Simulation summary

When wurtzite AlN with B on 25% of the cation sites, with the dopants filling whole columns along c (stress-free, Al36B12N48 cell) is calculated with DFT-HSE06 (remark: the same calculation in r2SCAN+rVV10 missed its lab check), the electromechanical coupling factor kt² is 5.1 %.
We ran DFT-PBEsol on wurtzite AlN co-doped with Hf on 2.08% of cation sites and C on 2.08% of anion sites (zero stress, one Al₄₇HfCN₄₇ special quasirandom structure (SQS)) (remark: the same calculation in r2SCAN+rVV10 missed its lab check) and found that its electromechanical coupling factor kt² is 9.3 %.
We ran r²SCAN+rVV10 on wz-ZnO with a cation-site Ca concentration of 33.3% (zero stress, one Zn₃₂Ca₁₆O₄₈ special quasirandom structure (SQS)) (remark: not checked against measurements) and found that its electromechanical coupling factor kt² is 23.5 %.
When Ca-Nb co-doped wurtzite GaN with 16.7% Ca and 8.33% Nb on the cation sites (zero stress, one Ga₃₆Ca₈Nb₄N₄₈ special quasirandom structure (SQS)) is calculated with DFT-PBEsol (remark: not checked against measurements), the electromechanical coupling factor kt² is 3.8 %.